DFT results

| crystal | symmetry | method | elastic constant (C44) [GPa] | elastic constant (C55) [GPa] | elastic constant (C66) [GPa] |
|---|---|---|---|---|---|
| PRhZr | #62 | DFT (r2SCAN) | 118 | 117 | 127 |